Calculated properties

When the (010) Sc$_{2}$Ti$_{2}$O$_{7}$ surface in C2/c is calculated with r2SCAN meta-GGA, the E$_{surf}$ is 1.07 J/m2.
We ran G0W0 from r²SCAN, with the vacuum from r²SCAN on the (001) scheelite strontium tungsten oxide surface in I4$_{1}$/a and found that its G₀W₀ ionisation potential (IP) is 8.87 eV and its G0W0 electron affinity is 1.81 eV.
We ran DFT (PBEsol) on silver aluminium telluride in I$\bar{4}$2d (temperature: 300) and found that its lattice thermal conductivity along the most conductive direction at 300 K from the Boltzmann transport equation with PBEsol is 2.19 W/mK, its average κ$_{L}$ at 300 K without isotope scattering (PBEsol, phonon BTE) is 2.15 W/mK, its four-phonon scattering fraction for heat-carrying phonons at 300 K (BTE, PBEsol) is 26.0 %, its mean free path at which the normalised cumulative κ$_{ph}$ reaches 0.5 at 300 K in PBEsol BTE calculations is 85.9 nm, its a-axis lattice thermal conductivity at 300 K (BTE, PBEsol) is 2.19 W/mK and its κ$_{L}$ along b at 300 K (BTE, PBEsol) is 2.19 W/mK.
When Gd$_{5}$Y$_{3}$O$_{12}$ in I2$_{1}$2$_{1}$2$_{1}$ is calculated with r2SCAN meta-GGA, the incompressibility is 144 GPa.
We ran HSE06 hybrid DFT on Zn5SeS4 in I-4 and found that its theoretical bandgap is 3.06 eV.
We ran r²SCAN+rVV10 on K2HgSnTe4 in I-42m and found that its net spin moment is 0.00 μ_B/atom.
When the (102) HfGeTe$_{3}$ surface in Pnma is calculated with r²SCAN+D4, the E$_{surf}$ is 0.17 J/m2.
When trizinc divanadate in Cmce is calculated with BSE on r²SCAN, the O K-edge XLD is 2.31 Mb and the energy of the first O K-edge peak below the conduction band minimum (BSE) is 2.3 eV.
When Cu$_{2}$SiTe$_{3}$ in Cc is calculated with r²SCAN+rVV10, the incompressibility is 62 GPa.
When Li$_{2}$SnSe$_{3}$ in Cc is calculated with r2SCAN meta-GGA, the shear modulus is 13 GPa and the Young's modulus is 33 GPa.
When ordered Hf$_{0.5}$Zr$_{0.5}$Mo in Fm$\bar{3}$m is calculated with r2SCAN meta-GGA, the current spin polarization P (majority minus minority) is -4 %, the smallest principal plasma frequency is 7.90 eV, the intraband plasma frequency maximised over crystal directions is 7.90 eV, the ρλ product is 4.4 10⁻¹⁶ Ω m², the resistivity–mean free path product along the most favorable axis is 4.4 10⁻¹⁶ Ω m² and the resistivity times electron mean free path along the axis where the product is largest is 4.4 10⁻¹⁶ Ω m².
When RbAgO$_{2}$ in Cmcm is calculated with a model fitted to full electron-phonon transport (PBEsol, on bands fitted to HSE06's), the maximum n-type power factor (direction-averaged, from a model fitted to full matrix elements) is 3.3 μW/(cm K²).
When TlCu$_{2}$Se$_{3}$ in C2/m is calculated with HSE06 hybrid DFT, the theoretical minimum direct band gap is 1.12 eV, the theoretical E$_{gap}$ with SO coupling is 1.06 eV, the theoretical density is 6.55 g/cm³ and the energy relative to competing phases is 36 meV atom⁻¹.
When AgMg$_{2}$InSe$_{4}$ in Cm is calculated with r²SCAN+rVV10, the theoretical density is 4.56 g/cm³, the energy relative to competing phases is 36 meV atom⁻¹ and the E$_{coh}$ per atom is 3.48 eV/atom.
When zincblende magnesium telluride is calculated with r²SCAN with the gap of HSE06, with independent particles, the film extinction coefficient at 193 nm is 1.91 and the film RI at 193 nm is 2.21.
When NaCr3O8 in C2/m is calculated with Meep, on r²SCAN+U with the gap of HSE06, the wire grid polarizer contrast ratio at 193 nm is 25.1 dB and the WGP transmittance at 193 nm is 30 %.